Simulation summary

Q: What does DFT (r2SCAN) give for trigonal Ga₆AsN₅ (P31m, #157)?
A: The longitudinal wave velocity of the polycrystalline aggregate is 6.862 km s⁻¹, the speed of sound (shear waves, polycrystal) is 3.918 km s⁻¹ and the θD from elastic constants is 552.4 K.

Q: What does hybrid DFT (HSE06) give for orthorhombic NiAlMoW₅ (Pmm2, #25)?
A: The longitudinal wave velocity of the polycrystalline aggregate is 5.628 km s⁻¹, the speed of sound (shear waves, polycrystal) is 3.139 km s⁻¹ and the θD from elastic constants is 423.5 K.

Q: What does DFT-PBEsol give for CrMoRu6 (P-6m2)?
A: The longitudinal wave velocity of the polycrystalline aggregate is 6.931 km s⁻¹, the speed of sound (shear waves, polycrystal) is 3.898 km s⁻¹ and the θD from elastic constants is 544.4 K.

Q: What does DFT-PBEsol give for Mn2Pd6Ag (C2/m) (remark: not the ground state)?
A: The longitudinal wave velocity of the polycrystalline aggregate is 4.801 km s⁻¹, the speed of sound (shear waves, polycrystal) is 2.348 km s⁻¹ and the θD from elastic constants is 320.8 K.